With PBEsol, we obtain for Lu2Pd2Si [Immm] a lowest Γ-point phonon frequency excluding acoustic modes (imaginary reported as negative) of 93.22 1/cm.